DFT results

According to r²SCAN+rVV10, NbNi2As3 (space group No. 187) has a density of 7.99 g/cm³, an energy above competing phases of -10 meV/atom, a cohesive energy of 4.79 eV/atom and a states at Fermi level of 0.28 per eV per atom.
At the r²SCAN+rVV10 level, BAsF6 (space group P1) shows a density of 3.13 g/cm³, an energy above competing phases of 22 meV/atom and a cohesive energy of 4.47 eV/atom.
As measured, CuGaSe2 (I-42d) has a density of 5.56 g/cm³ (chalcopyrite) and a cohesive energy of 3.456 eV per atom (mass spectrometry). At the r²SCAN level, chalcopyrite CuGaSe2 (space group I-42d) shows a density of 5.54 g/cm³, an energy above competing phases of -42 meV/atom and a cohesive energy of 3.52 eV/atom.
According to r²SCAN, Ta2Fe3Ga (space group R-3m) has a density of 12.10 g/cm³, an energy above competing phases of 10 meV/atom, a cohesive energy of 5.66 eV/atom and a states at Fermi level of 0.67 per eV per atom.
At the r²SCAN level, FePtSi2 (space group No. 31) shows a density of 9.39 g/cm³, a cohesive energy of 5.36 eV/atom and a states at Fermi level of 0.248 per eV per atom.
According to r²SCAN+rVV10, Sn2BiF (space group No. 166) has a density of 8.07 g/cm³, an energy above competing phases of 288 meV/atom, a cohesive energy of 3.22 eV/atom and a states at Fermi level of 0.25 per eV per atom.
According to r²SCAN+rVV10, SrMg2Se4 (space group No. 71) has a density of 4.42 g/cm³, an energy above competing phases of 105 meV/atom and a cohesive energy of 3.77 eV/atom.
At the r²SCAN+rVV10 level, Ge5Te3 (space group No. 160) shows a density of 6.02 g/cm³, an energy above competing phases of 94 meV/atom, a cohesive energy of 3.44 eV/atom and a states at Fermi level of 0.07 per eV per atom.